WC predicts that AuPd (Pm3̄m) (remark: doubtful: it includes the strain energy of another functional's geometry) has an enthalpy of mixing ΔH_mix with respect to pure Im3̄m gold and Im3̄m palladium of -100.8 meV per atom.